DFT results

Compound; Symmetry; Case; Functional; Remark; Result; measured
Zr5Au3; P4/mmm, #123; -; LDA; -; density of states within about 0.2 eV of the Fermi level 0.729 states/eV per atom; -
RuO2; P42/mnm; -; r2SCAN; -; "lattice constant a 4.483 Å; lattice constant c 3.112 Å; density 7.064 g/cm³; mean distance to the nearest neighbour 1.936 Å; shortest distance from O to its first shell of neighbours 1.936 Å; longest distance from O to its first shell of neighbours 1.986 Å"; a = 4.51, c = 3.11 Å (tetragonal), density 7.2 g/cm³ (tetragonal)
Fe3PtNi4; Pmmm, #47; -; PBEsol; -; energy of formation -0.1 eV per atom; -
K2TeCl4I2; I4/m; -; PET-OMat-S (machine-learned potential); -; bulk modulus 6 GPa; -
iron digermanide; P4/mmm, #123; ferromagnetic (100) planes stacked antiferromagnetically; r2SCAN; -; net moment 0.0 μB per atom; -
In3Al3P4As2; P3m1, #156; biaxial ε_∥ = +2%, (0001) plane; PET-OMat-S (machine-learned potential); -; "energy relative to the unstrained cell 8.235 meV/atom; mean in-plane stress, positive in tension 2.615 GPa"; -
C4H9PO4S; Pc, #7; uniaxial strain ε = +1% along [001]; r2SCAN+rVV10; doubtful; mean electron mass 3.12 electron masses; -
La5Cd2Sn; I4/mcm; -2.4% biaxial strain in the (001) plane; PBEsol; -; volume 30 Å³ per atom; -
In8P7As; Fmm2; -; MACE-MPA-0+D3(BJ) (machine-learned potential); -; lowest optical phonon at the zone centre (negative if imaginary) 56.51 cm⁻¹; -
RuCo2NiAl2; P3m1, #156; -; HSE06; -; computed band gap 0.0 eV; -
Pd2Pt2Ni7; C2/m, #12; fixed Co2Pt2Ni7 cell; PBEsol; -; "mean distance to the nearest neighbour 2.472 Å; mean distance from the Pd site to its 12 nearest neighbours 2.532 Å"; -
WPo3Se8; R-3m, #166; -; PET-MAD-S 1.6 (machine-learned potential); doubtful: it includes the strain energy of another functional's geometry; energy of formation -0.1 eV per atom; -